Calculated properties

yttrium fluoride (YF<sub>3</sub>) (P-3c1, no. 165), neutral Li<sub>i</sub> defect, fluorine-rich, 24 atoms/cell | optPBE-vdW | formation enthalpy: 2.17 eV
Sn4S3SeTe4 (Cm), neutral Sn vacancy (site 3 of 3), 48-atom cell, from the pure elements | HSE06 (remark: doubtful: it includes the strain energy of another functional's geometry) | formation enthalpy: 0.79 eV
vanadium (V), (0001) thin film, thickness: approx. 11 Å | BEEF-vdW | workfunction: 4.04 eV
ordered Sc<sub>0.25</sub>Ga<sub>0.5</sub>Al<sub>0.25</sub>N (P-4m2, no. 115), neutral V<sub>Sc</sub> defect, supercell size: 32 atoms, reference: pure elements | PET-OMat-S (machine-learned potential) | formation enthalpy: 8.68 eV
trirutile-type Bi<sub>2</sub>MgO<sub>6</sub>, Te<sub>Bi</sub> defect, 1 of 8 replaced | r2SCAN | cell parameter a: 4.832 Å | unit cell dimension c: 9.762 Å | average distance from the impurity site to the 6 nearest atoms: 1.954 Å | ΔV/V (per-atom volumes): -0.444 %
AgAu<sub>3</sub>Hg<sub>2</sub>O<sub>8</sub> (silver gold mercury oxide) (P-1, no. 2) | PBEsol | m<sub>e</sub>*: 1.32 m0
BaPbF6 (R-3), (11-20) surface, 11.1 Å film | r2SCAN | valence band maximum below the vacuum level: 9.67 eV
Cu<sub>5</sub>O<sub>8</sub> (copper oxide) (F-43m, no. 216) | MACE-MPA-0 (machine-learned potential) | v<sub>L</sub> (polycrystal): 5.458 km s⁻¹ | speed of sound (shear waves, polycrystal): 2.341 km s⁻¹ | Debye characteristic temperature from elastic data: 355.5 K
cubic antiperovskite Ba<sub>3</sub>OSn | LDA | B<sub>0</sub>: 45 GPa
SSe<sub>2</sub>Sr<sub>3</sub> (Immm, no. 71) | rSCAN (remark: doubtful: it includes the strain energy of another functional's geometry) | formation energy: -2.38 eV/atom
Ca<sub>5</sub>Ir<sub>3</sub>O<sub>12</sub> (calcium iridium oxide) (P-62m, no. 189), Li<sub>Ca</sub> defect (6-fold site), 1 of 10 replaced | r2SCAN+SOC | near-Fermi-level density of states (DOS, window half-width ≈ 0.4 eV): 0.427 states/eV per atom
Y<sub>4</sub>BiTe<sub>3</sub> (yttrium bismuth telluride) (I4/mmm, no. 139) | PBEsol (remark: without LO-TO splitting) | highest Γ-point phonon frequency: 174 cm^-1
LaCmCl<sub>6</sub> (P-6, no. 174) | PBEsol | cell volume per atom: 24.8 Å³ per atom
magnesium telluride (MgTe) (R-3m, no. 166), free-standing 2D crystal, 2 ML | r2SCAN+D3(BJ) | valence band maximum below the vacuum level: 6.02 eV
intermetallic MoSn<sub>5</sub> (I4/mcm, no. 140), (100) facet, 3.6 Å thick film | PBEsol | workfunction: 4.39 eV
L12 Fe3Ga (Pm-3m), (311) surface, 5.4 Å film | HSE06 | theoretical band gap: 0.00 eV
intermetallic Ta<sub>4</sub>Nb<sub>3</sub>V (P4/mmm, no. 123), neutral Nb<sub>V</sub> defect, supercell size: 32 atoms, reference: pure elements | r2SCAN+D3(BJ) | formation enthalpy: 0.00 eV
intermetallic Ru<sub>2</sub>Co<sub>3</sub> (C2/m, no. 12), (100) facet, 3.6 Å thick film | r2SCAN+rVV10 | workfunction: 4.58 eV
GaAl4PSb4 (Imm2) | PET-MAD-S 1.6 (machine-learned potential) | softest optical mode frequency at q = 0 (negative if unstable): 55.06 cm^-1
intermetallic Hf<sub>2</sub>CoNi<sub>6</sub> (C2/m, no. 12), (001) facet, 11.9 Å thick film | r2SCAN | near-Fermi-level density of states (DOS, window half-width ≈ 0.2 eV): 0.932 states/eV per atom | spin polarisation near the Fermi level: -36.56 % | highest spin magnetic moment among all atomic sites: 1.514 μB
ullmannite-type IrSbSe (P213), Fe substituting for Ir, 1 in 8 | r2SCAN+rVV10 (remark: doubtful: it includes the strain energy of another functional's geometry) | substitutional energy: 1.48 eV
intermetallic TaPt (Cmcm, no. 63), (001) facet, 13.4 Å thick film | PET-MAD-S 1.6 (machine-learned potential) | specific surface energy: 2.66 J/m^2
intermetallic TaIrCoAl (R3m, no. 160) | PBEsol+DMFT | largest persistent d-electron local moment in the paramagnet: 1.630 μB | largest unscreened (instantaneous) d-shell local moment: 1.903 μB
Ru7Rh2Pt (P-6m2), Ag substituting for Ru (site 3 of 4), 14.3% Ag | WC | near-Fermi-level density of states (DOS, window half-width ≈ 0.4 eV): 1.033 states/eV per atom